bare Ru(0001), reaction [C2H3N3]* + Ru(tmm)(CO)3 → [C2H3N3]Ru(tmm)(CO)2* + CO (Ru(tmm)(CO)3 = tricarbonyl(trimethylenemethane)ruthenium) at a full inhibitor layer of 1,2,4-triazole (bound by triazole → C2H3N3*; 3.8 per nm²), less one molecule per cell,, 1.57 nm² cell / optB88-vdW//r2SCAN+rVV10 (remark: not checked against measurements) / reaction energy (from the separated reactants to the adsorbed products): -2.85 eV
the reaction Mo(NH2)Cl2* → MoCl2* + NH2* on Mo/N-terminated β-Mo2N(001) / r2SCAN+rVV10//rev-vdW-DF2 (remark: this method puts whole depositions too far uphill) / reaction energy (each species adsorbed separately): 0.20 eV